Computed values

Crystal	Space group	Case	Method	Remark	Result
ordered Hg0.6Zn0.2Cd0.2Se0.2Te0.8	Cm, monoclinic	+2.4% isotropic strain within the (010) plane	AM05	-	strain energy per atom 8.416 meV atom⁻¹; average in-plane stress (tensile positive) 1.717 GPa
ordered Si0.5Ge0.5	Pm, monoclinic	[010] axis strained uniaxially by -1.6%	SevenNet-0 (machine-learned potential)	-	strain energy per atom 1.519 meV atom⁻¹; uniaxial normal stress (compression negative) -1.369 GPa
Ti2C	Fd-3m, cubic	+0.5% isotropic strain within the (001) plane	PET-OMat-S (machine-learned potential)	-	strain energy per atom 0.261 meV atom⁻¹; average in-plane stress (tensile positive) 0.648 GPa
LaTiFe4Si4	C2/m	+3% uniaxial strain along [010], other dimensions held	PET-OMat-S (machine-learned potential)	-	strain energy per atom 9.088 meV atom⁻¹; uniaxial normal stress (compression negative) 6.559 GPa
CsPbBr2I	P4/mmm	+1.6% biaxial strain in the (100) plane, other dimensions held	PET-OMat-S (machine-learned potential)	-	strain energy per atom 3.151 meV atom⁻¹; average in-plane stress (tensile positive) 0.650 GPa
Ni6BSi2	P-62m	+1.6% biaxial strain in the (10-10) plane	PET-OMAD-S (machine-learned potential)	-	strain energy per atom 4.450 meV atom⁻¹; average in-plane stress (tensile positive) 4.392 GPa
Ge2SiN4	P21/m	+3% biaxial strain in the (001) plane, other dimensions held	LDA	doubtful	strain energy per atom 30.37 meV atom⁻¹
wurtzite ZnO	-	+2% [0001] uniaxial strain, lateral dimensions fixed	PET-OMAD-S (machine-learned potential)	-	strain energy per atom 3.037 meV atom⁻¹; uniaxial normal stress (compression negative) 4.145 GPa
vacancy-ordered double perovskite Cs2SnCl6	-	+1.5% isotropic strain within the (001) plane	AM05	-	strain energy per atom 0.397 meV atom⁻¹; average in-plane stress (tensile positive) 0.179 GPa
ordered Ge0.25Si0.75	P-4m2, tetragonal	-3% isotropic strain within the (001) plane	GFN1-xTB (tight binding)	-	strain energy per atom 16.82 meV atom⁻¹; average in-plane stress (tensile positive) -4.121 GPa
SrHfC3N6	R3	+0.75% shear strain between [0001] and [1-100]	PBEsol	-	strain energy per atom 0.067 meV atom⁻¹; shearing stress 0.171 GPa
ordered Mg0.5Cd0.5SnO3	R3, rhombohedral	[0001] axis strained uniaxially by +1.5%	PET-OMAD-S+D3(BJ) (machine-learned potential)	-	strain energy per atom 1.258 meV atom⁻¹; uniaxial normal stress (compression negative) 2.210 GPa
Cu2ZnO4	I4_1/a, tetragonal	+1% biaxial strain in (110), no Poisson relaxation	PET-OMAD-S (machine-learned potential)	-	strain energy per atom 2.275 meV atom⁻¹; average in-plane stress (tensile positive) 3.534 GPa
B2NP	R3m, rhombohedral	+1.6% biaxial strain in (11-20), no Poisson relaxation	GFN1-xTB (tight binding)	-	strain energy per atom 8.056 meV atom⁻¹; average in-plane stress (tensile positive) 8.704 GPa
4H-SiC	P63mc	-4.5% biaxial strain in the (0001) plane, other dimensions held	LDA	-	strain energy per atom 90.74 meV atom⁻¹; average in-plane stress (tensile positive) -34.57 GPa
ordered In0.2Ga0.6Al0.2Sb	R3m, rhombohedral	+2% biaxial strain in (0001), no Poisson relaxation	PBE	-	strain energy per atom 7.674 meV atom⁻¹; average in-plane stress (tensile positive) 1.931 GPa
InAlPBi	R3m, rhombohedral	-3% isotropic strain within the (0001) plane	LDA	-	strain energy per atom 20.29 meV atom⁻¹; average in-plane stress (tensile positive) -4.089 GPa
Ag2Cu3	R-3m, rhombohedral	[1-100]–[0001] shear strain: +2.25%	SevenNet-l3i5 (machine-learned potential)	-	strain energy per atom 0.572 meV atom⁻¹; shearing stress 0.556 GPa
MgSb2O6	P4_2/mnm, tetragonal	+3% isotropic strain within the (001) plane	PBE	-	strain energy per atom 17.07 meV atom⁻¹; average in-plane stress (tensile positive) 7.694 GPa
berlinite (AlPO4)	-	+1.6% biaxial strain in (0001), no Poisson relaxation	CHGNet 0.3.0+D3(BJ) (machine-learned potential)	-	strain energy per atom 0.968 meV atom⁻¹; average in-plane stress (tensile positive) 0.734 GPa
Cd2ZnSSe2	Cm, monoclinic	+1% isotropic strain within the (100) plane	PBEsol	-	strain energy per atom 1.099 meV atom⁻¹; average in-plane stress (tensile positive) 0.787 GPa
TiSTe	-	ultrathin sheet, +1% uniaxial strain along the shortest lattice vector	BLYP	-	strain energy per atom 0.705 meV atom⁻¹; σ2D (uniaxial, tensile positive) 0.576 N/m
wurtzite AlN	P63mc	+2.4% shear strain between [0001] and [1-100]	r2SCAN+D3(BJ)-ATM	-	strain energy per atom 2.296 meV atom⁻¹; shearing stress 2.967 GPa
Li8PbO6	R-3, rhombohedral	[0001] axis strained uniaxially by -1.6%	WC	-	strain energy per atom 1.071 meV atom⁻¹; uniaxial normal stress (compression negative) -2.177 GPa
C40 TaGe2	-	-1.5% isotropic strain within the (10-10) plane	PET-MAD-S 1.6 (machine-learned potential)	-	strain energy per atom 8.229 meV atom⁻¹; average in-plane stress (tensile positive) -5.716 GPa
BeTeO4	I-4, tetragonal	[100]–[001] shear strain: +3.6%	CHGNet 0.3.0 (machine-learned potential)	-	strain energy per atom 0.187 meV atom⁻¹; shearing stress 0.147 GPa
Co2Ni3Si10	C2/m, monoclinic	+2% biaxial strain in (001), no Poisson relaxation	PET-OMat-S (machine-learned potential)	-	strain energy per atom 9.950 meV atom⁻¹; average in-plane stress (tensile positive) 6.027 GPa
Li2FeTe2	P-4m2, tetragonal	+0.5% isotropic strain within the (001) plane	SevenNet-l3i5 (machine-learned potential)	not the ground state	strain energy per atom 0.144 meV atom⁻¹; average in-plane stress (tensile positive) 0.182 GPa
ordered MoSe1.5Te0.5	P3m1, trigonal	-1.5% isotropic strain within the (0001) plane	PET-OMat-S+D3(BJ) (machine-learned potential)	-	strain energy per atom 5.942 meV atom⁻¹; average in-plane stress (tensile positive) -3.118 GPa
ordered InAl0.5Ga0.5O3	Cm, monoclinic	+1.6% isotropic strain within the (001) plane	PBEsol	-	strain energy per atom 1.967 meV atom⁻¹; average in-plane stress (tensile positive) 1.976 GPa
L12 Pt3Ga	Pm-3m	-0.75% uniaxial strain along [111]	PET-OMat-S (machine-learned potential)	-	strain energy per atom 0.618 meV atom⁻¹; uniaxial normal stress (compression negative) -1.755 GPa
Ga3As2Sb	Imm2	+0.75% biaxial strain in the (001) plane	PBEsol	-	strain energy per atom 0.767 meV atom⁻¹; average in-plane stress (tensile positive) 0.743 GPa